According to r²SCAN, the Ta-Ta pair (Ta on Cu's site) in Cu in Fm-3m (108-site supercell, 3.57 Å apart, on lattice sites 3.57 Å apart, sharing 4 host neighbours) (remark: this method missed its lab check on indium's pairs in Cu and Ag; the interaction reaches far, so further shells and periodic images may matter) has a binding energy of the complex (positive if association is favoured) of 0.129 eV.
According to PBEsol on HSE06 geometries, Y_Hf-Ta_Hf in monoclinic HfO₂ in P2₁/c, no. 14 (charge +1, spin 1/2, about C1 symmetry, nucleus: Hf with 7 O at 2.03 to 2.29 Å, 2.14 Å from the atom with the most spin) (remark: the isotropic part lacks core polarization) has an isotropic hyperfine coupling constant of ¹⁷⁷Hf of -12.1 MHz and a dipolar ¹⁷⁷Hf hyperfine coupling constant T (A∥ = a_iso + 2T) of -0.42 MHz.
At the rev-vdW-DF2 level, η2-CuAl(001) (Al/Cu-terminated, axes b < c < a) with an OH adlayer (A = 1.23 nm²) (remark: the surface itself rearranges; at best metastable in rev-vdW-DF2; lies above a mixture of thinner and denser layers in rev-vdW-DF2; may be far too high, as forms that rebuild the surface were set aside) shows a work function for an areal density of 8.1 adsorbates per nm² of 5.16 eV, an average Bader charge per adsorbate at a coverage of 8.1 nm⁻² of -0.85 e, a work function for an areal density of 12.2 adsorbates per nm² of 3.67 eV and an average Bader charge per adsorbate at a coverage of 12.2 nm⁻² of -0.84 e.
According to r²SCAN on HSE06 geometries, Hf on Al's site next to O on N's site in wurtzite AlN in P63mc (charge -1, spin 1/2, about Cs symmetry, nucleus: O with 3 Al at 1.78 to 1.94 Å and 1 Hf at 2.08 Å, part of the defect, 2.08 Å from the atom with the most spin) (remark: in a test radical the isotropic part was over 25% off the all-electron value) has an isotropic ¹⁷O HFCC of 2.84 MHz and a ¹⁷O anisotropic hfi parameter (A∥ − a)/2 of -3.53 MHz.